the saddle-point configuration for an inward Cl hop at the Ru(0001) surface (Cl at 1.7 atoms/nm², between the most stable on-surface site and the most stable site in the 2.15–4.3 Å subsurface region) was studied in rev-vdW-DF2 (remark: the saddle leads to a state with a displaced host atom), where its greatest distance moved by a host atom equals 1.08 Å and its host-lattice strain energy equals 5.28 eV.